HSE predicts that orthorhombic La2WO6 [Ccce, orthorhombic] has a calculated band-gap energy of 4.58 eV.
r²SCAN gives Th3Os4Si4 [I-43m] a mean formation energy of a set of vacancies of 2.03 eV.